Q: What does HSE06-D3(BJ)//r2SCAN+rVV10 with a CCSD(T) cluster correction give for the etch step (*O)SiF3 + HCOOH(g) → *OH + SiF3(OCHO)(g) (HCOOH breaking the last Si-O back bond; once the site has reacted with 2 HF) on α-cristobalite SiO2(101) with 4.9 single silanols per nm² (1.63 nm² cell) (remark: r2SCAN+rVV10 missed its lab check on barriers; a higher saddle may lie on the way; the saddle covers only a later part of the step; the saddle may be that of another motion)?
A: The forward barrier from the adsorbed state is 1.16 eV, the barrier height relative to the separated reactants is 0.44 eV and the overall reaction barrier, taken as the greatest climb from any state to a later one on the energy profile including desorption is 1.30 eV.

Task: estimate the HSE06-D3(BJ)//r2SCAN+rVV10 with a ωB97M-V cluster correction result for the etch step (*Ge)GeF3 + Br(g) → *Ge• + GeBrF3(g) (Br• breaking the last Ge-Ge back bond; once the site has reacted with 2 F2) on Ge(110), with one F on each top Ge atom (1.36 nm² cell) (remark: r2SCAN+rVV10 missed its lab check on barriers; semilocal DFT tends to lower or remove radicals' barriers).
Answer: activation energy Ea, referenced to the adsorbed state 0.40 eV